DFT results

Compound, Symmetry, Case, Theory, Result
PtNiCu2, No. 12, -, EAM (force field), lowest optical-branch frequency at the BZ center (negative for an imaginary mode) 97.19 cm⁻¹
Hf2ZrSe3Te3, -, two-dimensional (2D) nanosheet, DFT-PBEsol, workfunction 4.96 eV
BaSr2Ti3O9, No. 123, "neutral Ba antisite on the Sr site, 30-atom cell, from the pure elements", MACE-MPA-0 (machine-learned potential), defect formation enthalpy ΔHf 0.42 eV
Nb2CO, No. 166, -, MACE-MPA-0 (machine-learned potential), average volume per atom 11.6 A^3/atom